Calculated properties

Compound, Space group, Case, Method, Vacuum work function [eV]
Co2InSn, Fm-3m, (210) surface, DFT (r2SCAN), 4.3